Calculated properties

Measurements on USb2 (ZrSiS type, P4/nmm) find an ordered moment of 1.9 μB (for U). With PBEsol, we obtain for orthorhombic uranium diantimonide (space group #62) a N(E) within ~0.4 eV of E_F of 2.267 states/eV per atom and a largest single-site spin moment (m_max) of 1.954 Bohr magnetons.